Al2Cu2Se3S (C2, #5) | r2SCAN meta-GGA | elastic constant C44: 44.0 GPa | elastic constant C55: 29.3 GPa | elastic constant C66: 46.5 GPa | elastic constant C15: -11.1 GPa | elastic constant C25: 1.5 GPa | elastic constant C35: 12.3 GPa
CoNiS4 (P21/c, #14) | r2SCAN meta-GGA | elastic constant C11: 220 GPa | elastic constant C12: 54.3 GPa | elastic constant C13: 54.0 GPa | elastic constant C22: 180 GPa | elastic constant C23: 71.1 GPa | elastic constant C33: 175 GPa
C16H6AuCuF10N2 (P1, #1) | r2SCAN+rVV10 | elastic constant C45: -0.7 GPa | elastic constant C46: -4.1 GPa | elastic constant C56: -1.1 GPa
Pd3NiAg3O8 (C2/m, #12) | r2SCAN+U (remark: elastically unstable) | elastic constant C44: -10.8 GPa | elastic constant C55: 5.4 GPa | elastic constant C66: 55.8 GPa | elastic constant C15: -7.6 GPa | elastic constant C25: -11.5 GPa | elastic constant C35: -16.8 GPa
CaO2H2 (P21/c, #14) | r2SCAN meta-GGA | elastic constant C11: 93.0 GPa | elastic constant C12: 35.0 GPa | elastic constant C13: 31.7 GPa | elastic constant C22: 127 GPa | elastic constant C23: 31.3 GPa | elastic constant C33: 114 GPa
PdMoZrHf (P4mm, #99) | r2SCAN meta-GGA | elastic constant C11: 251 GPa | elastic constant C12: 125 GPa | elastic constant C13: 105 GPa | elastic constant C33: 243 GPa | elastic constant C44: 44.2 GPa | elastic constant C66: 46.1 GPa
TiTaAl2 (P4/mmm) | r2SCAN meta-GGA | elastic constant C11: 198 GPa | elastic constant C12: 141 GPa | elastic constant C13: 103 GPa | elastic constant C33: 217 GPa | elastic constant C44: 133 GPa | elastic constant C66: 121 GPa
Na3Ag3W2O6F6 (R-3) | r2SCAN meta-GGA | elastic constant C15: 4.9 GPa